Calculated properties

| compound | system | theory | remark | result |
|---|---|---|---|---|
| amorphous indium gallium zinc oxide with an atomic ratio of In:Ga:Zn = 1:1:4 | Zn atom (bonded to 4 O; 2.85 Å from the defect) at interstitial H (charge -1; as a hydroxyl; nearest metals Ga at 2.5 Å, Zn at 2.6 Å, Zn at 2.6 Å, Zn at 2.9 Å and Ga at 2.9 Å) | HSE06 on r²SCAN geometries | such values missed their lab check; a learned potential made the glass; it may ionize in a larger cell; metals trap two of the electrons, and in HSE06 such forms are almost never as stable as charge +1 | ⁶⁷Zn NQCC (C_Q) -10.5 MHz |
| amorphous Ga-Zn-O with Ga:Zn = 2:1 | Zn atom (bonded to 4 O; 3.32 Å from the defect) at interstitial H (charge +1; as a hydroxyl; nearest metals Zn at 2.4 Å, Ga at 2.5 Å, Ga at 2.8 Å, Ga at 2.8 Å and Ga at 2.9 Å) | LAK on r²SCAN geometries | such values missed their lab check; a learned potential made the glass; includes a lasting rearrangement of the glass | ⁶⁷Zn NQCC (C_Q) -17.8 MHz |
| amorphous Ga-Zn-O with Ga:Zn = 1:2 | Zn atom (bonded to 4 O; 3.54 Å from the defect) at an O vacancy with one H 2.4 Å away (charge -1; as H on metal; the missing O was bonded to 1 Ga and 3 Zn; the metals nearest to the vacant site are Zn at 1.6 Å, Ga at 1.8 Å, Zn at 2.0 Å, Zn at 2.5 Å and Zn at 3.5 Å) | r2SCAN | such values missed their lab check; a learned potential made the glass; metals trap two of the electrons, and in HSE06 such forms are almost never as stable as charge +1 | ⁶⁷Zn NQCC (C_Q) -20.4 MHz; quadrupolar asymmetry parameter ηQ 0.36 |
| non-crystalline InGaZnO₄ | Zn atom (bonded to 5 O; 3.53 Å from the defect) at an O vacancy with one H 3.4 Å away (charge -1; as H on metal; the missing O was bonded to 3 In and 1 Ga; the metals nearest to the vacant site are Ga at 1.5 Å, Zn at 1.9 Å, Ga at 2.2 Å, Zn at 3.2 Å and Ga at 3.3 Å) | r2SCAN | such values missed their lab check; a learned potential made the glass; metals trap two of the electrons, and in HSE06 such forms are almost never as stable as charge +1 | ⁶⁷Zn NQCC (C_Q) 28.4 MHz; quadrupolar asymmetry parameter ηQ 0.75 |
| amorphous indium gallium zinc oxide with an atomic ratio of In:Ga:Zn = 1:1:2 | Zn atom (bonded to 4 O; 3.67 Å from the defect) at interstitial H (charge -1; as H on metal; nearest metals Ga at 1.7 Å, Zn at 2.2 Å, In at 2.2 Å, Zn at 2.8 Å and In at 3.1 Å) | LAK on r²SCAN geometries | such values missed their lab check; a learned potential made the glass; usually not the lowest form at this charge | ⁶⁷Zn NQCC (C_Q) 16.9 MHz |
| amorphous Ga-Zn oxide (Ga:Zn = 1:1) | Zn atom (bonded to 4 O and 1 H; to 4 O without the defect; 1.78 Å from the defect) at an O vacancy holding one H (charge +1; as H on metal; the missing O was bonded to 1 Ga and 2 Zn; nearest metals Zn at 1.6 Å, Zn at 1.9 Å, Ga at 2.8 Å, Ga at 3.2 Å and Ga at 3.4 Å) | HSE06 on r²SCAN geometries | such values missed their lab check; a learned potential made the glass; includes a lasting rearrangement of the glass | ⁶⁷Zn NQCC (C_Q) -17.2 MHz |
| amorphous Ga-Zn-O with Ga:Zn = 1:5 | Zn atom (bonded to 4 O; 3.03 Å from the defect) at interstitial H (charge -1; as H on metal; nearest metals Zn at 1.7 Å, Ga at 1.8 Å, Zn at 2.2 Å, Zn at 3.0 Å and Zn at 3.1 Å) | r2SCAN | such values missed their lab check; a learned potential made the glass; usually not the lowest form at this charge | ⁶⁷Zn NQCC (C_Q) 14.2 MHz; quadrupolar asymmetry parameter ηQ 0.54 |
| amorphous In-Ga-Zn oxide (In:Ga:Zn = 2:1:3) | Zn atom (with a share of the trapped electrons; neighbours O at 2.01, 2.05 and 2.09 Å; nearest metal In at 2.77 Å; 3.52 Å from the defect) at interstitial H (charge -1; as a hydroxyl; nearest metals Zn at 2.5 Å, In at 2.5 Å, Zn at 2.5 Å, Zn at 2.6 Å and In at 2.7 Å) | r2SCAN | such values missed their lab check; a learned potential made the glass; it may ionize in a larger cell; metals trap two of the electrons, and in HSE06 such forms are almost never as stable as charge +1 | ⁶⁷Zn NQCC (C_Q) 8.4 MHz; quadrupolar asymmetry parameter ηQ 0.42 |
| amorphous In-Zn oxide (In:Zn = 1:5) | Zn atom (bonded to 4 O at 1.96 to 2.04 Å) (the higher in coupling of 2 such), defect-free, quenched sample 6 | r2SCAN | such values missed their lab check; a learned potential made the glass | ⁶⁷Zn NQCC (C_Q) 30.5 MHz; quadrupolar asymmetry parameter ηQ 0.41 |
| amorphous indium gallium zinc oxide with an atomic ratio of In:Ga:Zn = 3:1:2 | Zn atom (bonded to 4 O and 1 H; to 4 O without the defect; 1.70 Å from the defect) at an O vacancy holding two H (charge 0; as two H on metals; the missing O was bonded to 2 In, 1 Ga and 1 Zn; nearest metals In at 2.0 Å, In at 2.2 Å, Ga at 2.3 Å, Zn at 2.8 Å and Ga at 3.3 Å) | HSE06 on r²SCAN geometries | such values missed their lab check; a learned potential made the glass; includes a lasting rearrangement of the glass | ⁶⁷Zn NQCC (C_Q) -13.6 MHz |
| amorphous In-Zn-O with In:Zn = 2:1 | Zn atom (bonded to 5 O at 2.00 to 2.24 Å), defect-free, quenched sample 4 | HSE06 on r²SCAN geometries | such values missed their lab check; a learned potential made the glass | ⁶⁷Zn NQCC (C_Q) 18.3 MHz |
| amorphous In-Zn oxide (In:Zn = 1:2) | Zn atom (bonded to 4 O at 1.96 to 2.08 Å), defect-free, quenched sample 6 | r2SCAN | such values missed their lab check; a learned potential made the glass | ⁶⁷Zn NQCC (C_Q) -18.7 MHz; quadrupolar asymmetry parameter ηQ 0.27 |
| amorphous indium gallium zinc oxide with an atomic ratio of In:Ga:Zn = 1:4:1 | Zn atom (bonded to 4 O; 3.08 Å from the defect) at interstitial H (charge +1; as a hydroxyl; nearest metals Ga at 2.3 Å, In at 2.5 Å, In at 2.5 Å, Ga at 2.6 Å and Ga at 2.8 Å) | LAK on r²SCAN geometries | such values missed their lab check; a learned potential made the glass | ⁶⁷Zn NQCC (C_Q) 17.8 MHz |
| amorphous indium gallium zinc oxide with an atomic ratio of In:Ga:Zn = 1:3:6 | Zn atom (bonded to 4 O at 1.93 to 2.19 Å), defect-free, quenched sample 5 | HSE06 on r²SCAN geometries | such values missed their lab check; a learned potential made the glass | ⁶⁷Zn NQCC (C_Q) 25.1 MHz |
| amorphous Ga-Zn-O with Ga:Zn = 5:1 | Zn atom (bonded to 4 O; 3.32 Å from the defect) at an O vacancy holding two H (charge +2; as one H on metal and a hydroxyl; the missing O was bonded to 3 Ga; nearest metals Ga at 1.8 Å, Ga at 2.0 Å, Ga at 2.2 Å, Ga at 3.1 Å and Zn at 3.6 Å) | r2SCAN | such values missed their lab check; a learned potential made the glass | ⁶⁷Zn NQCC (C_Q) -17.0 MHz; quadrupolar asymmetry parameter ηQ 0.74 |
| amorphous In-Zn-O with In:Zn = 1:3 | Zn atom (with a share of the trapped electrons; neighbours O at 1.93, 2.00 and 2.20 Å; nearest metal In at 2.53 Å; 2.84 Å from the defect) at an O vacancy holding one H (charge -1; as H on metal; the missing O was bonded to 2 In and 2 Zn; nearest metals Zn at 2.1 Å, In at 2.2 Å, In at 2.3 Å, Zn at 2.8 Å and Zn at 3.0 Å) | r2SCAN | such values missed their lab check; a learned potential made the glass; it may ionize in a larger cell; metals trap two of the electrons, and in HSE06 such forms are almost never as stable as charge +1 | ⁶⁷Zn NQCC (C_Q) 23.8 MHz; quadrupolar asymmetry parameter ηQ 0.49 |